MgCd2Hg3O6 [Cm, monoclinic] was studied in PBEsol, where its mean Hg–neighbor distance (4 nearest neighbors) equals 2.259 Å.